First-principles data

Al5As2Sb3 (I-4m2), -1% biaxial strain in the (001) plane / r2SCANh / calculated bandgap energy 1.58 eV
HfZrSnSe6 (P312), -1% biaxial strain in the (0001) plane / HSE06+D3(BJ) / calculated bandgap energy 0.38 eV
La3O4Br (P4/mmm) / HSE / calculated bandgap energy 3.93 eV
VFe4AlSi2 (R-3m), -1.5% biaxial strain in the (10-10) plane / HSE / calculated bandgap energy 1.42 eV
Ga2BiSbS8 (Cmmm) / HSE / calculated bandgap energy 0.00 eV
ScAl3Si2O10 (Pnn2) / r2SCAN+rVV10 / calculated bandgap energy 5.56 eV
SrGeF (R-3m) / GGA-PBEsol / calculated bandgap energy 0.55 eV
Ta2NbSi (Ama2) / r2SCAN+D3(BJ)-ATM+SOC / calculated bandgap energy 0.00 eV